Task: estimate the PBEsol result for TaIr (space group Cmcm, #63).
Answer: electron-phonon resistivity at 300 K 26.4 μΩ-cm

Task: estimate the PBEsol result for Au3Cu5 (space group Cmmm, #65) (+2.4% equibiaxial strain in (001)).
Answer: DOS near E_F (about ±0.2 eV) 0.258 states/eV per atom, strain energy 5.686 meV per atom and mean in-plane normal stress in the tension-positive convention 2.440 GPa

Task: estimate the SCAN result for antiperovskite Ti3AlC.
Answer: cell volume per atom 14.5 Å³ per atom

Task: estimate the HSE06+D3(BJ) result for Sn3TeSe8 (space group R-3m, #166) (shear strain of +0.75% between the [11-20] and [0001] directions) (remark: doubtful: the gap is so narrow that the bands may be crossed or inverted).
Answer: computed band-gap energy 0.07 eV

Task: estimate the TM result for TiCu2 (space group Cmcm, #63).
Answer: DOS near E_F (about ±0.4 eV) 0.576 states/eV per atom

Task: estimate the PBEsol+SOC result for Ce3GaO (space group Pm-3m, #221).
Answer: magnetization M 0.24 Bohr magnetons per atom

Task: estimate the PBEsol result for KSnS3 (space group P-1, #2) (under biaxial strain of -4.5% in the (001) plane, other dimensions fixed).
Answer: computed minimum direct band gap 1.539 eV

Q: What does HSE06 give for ordered ZnSe0.25Te0.75 (space group I-42m, #121)?
A: The computed minimum direct band gap is 2.087 eV and the reciprocal of the direction-averaged inverse hole effective mass is 0.247 m_0.